First-principles data

Calculations on HfZrF8 [P-4] with r2SCAN yield a net spin moment of 0.00 μB/atom. Calculations on HgBeCl4 [P42/m] with r²SCAN+rVV10 yield a net spin moment of 0.00 μB/atom. With r2SCAN, we obtain for ScTc [Pmma] a net spin moment of 0.00 μB/atom. Calculations on LaTiO3F [Cmc21] with r2SCAN yield a net spin moment of 0.00 μB/atom. Calculations on cubic perovskite KBiO3 with r2SCAN yield a net spin moment of 0.00 μB/atom. With r2SCAN, we obtain for PbP [R3m] a net spin moment of 0.00 μB/atom. With r²SCAN+rVV10, we obtain for K2AgAlAs2 [Ibam] a net spin moment of 0.00 μB/atom. With r²SCAN+rVV10, we obtain for RaBa3Ta2O9 [P63/m] a net spin moment of 0.00 μB/atom.